{"formula": "ScH(OH) + H⁺ + 2e⁻ channel in the electron ionization of gas-phase ScH₂(OH)", "xc": "B2GP-PLYP-D3(BJ)//ωB97X-D3(BJ)", "remark": "not checked against measurements", "0 K thermochemical limit for the reaction [eV]": 16.60}
{"formula": "Ti-doped monoclinic ZrO₂ (P21/c) with 6.25% of cation sites substituted", "case": "clamped to the polar phase's (001) plane at +1% biaxial strain, in its own lowest orientation, one quasi-random Zr30Ti2O64 cell", "xc": "r2SCAN", "remark": "not checked against measurements", "short lattice constant of the pseudocubic cell [Å]": 5.103, "middle pseudocubic lattice parameter [Å]": 5.248, "largest pseudocubic lattice parameter [Å]": 5.341}